Computed values

formula; case; functional; remark; calculated electron-induced band gap change in the pristine host (jellium model, equal carrier density) [eV]; optical gap widening in a charged cell of the undoped host with as many extra electrons and a uniform positive background [eV]; optical mass of the pristine host at the same free-electron density with compensating jellium [m_e]; bare free-carrier plasmon energy of the impurity-free host with the same number of added electrons in jellium [eV]
ZnO (P63mc) with Si on 2.08% of the Zn sites (8.8×10²⁰ cm⁻³); periodic array of neutral dopants, at the undoped r2SCAN lattice, no spin-orbit coupling; LAK on r2SCAN geometries; the same calculation in HSE06 missed its lab check; -0.015; 1.605; 0.519; 2.16